Crystal	Symmetry	Case	Functional	Result
CdGa2Te4	P-42m	lattice fixed to that of MgGa2Te4	DFT (r2SCAN)	median energy of optical excitations 4.220 eV
CO2	R-3m	under an applied pressure of 1.5 GPa	r2SCAN+rVV10	median energy of optical excitations 10.11 eV
anatase TiO2	-	uniaxially strained by -1% along [100]	DFT (r2SCAN)	median energy of optical excitations 5.914 eV; energy difference ΔE with respect to the unstrained lattice 0.977 meV/atom; tension-positive uniaxial stress -2.609 GPa
ZnSeO4	I41/a	-	TM	median energy of optical excitations 9.046 eV
NaCaP	F-43m	-	DFT (r2SCAN)	median energy of optical excitations 4.556 eV
rock-salt ZnS	Fm-3m	-	DFT (r2SCAN)	median energy of optical excitations 5.273 eV
wurtzite GaAs	P63mc	+5.4% shear strain between [0001] and [1-100]	HSE06+BSE	median energy of optical excitations 3.740 eV
Ag3ZrF7	R3m	-	DFT (PBEsol)	median energy of optical excitations 8.312 eV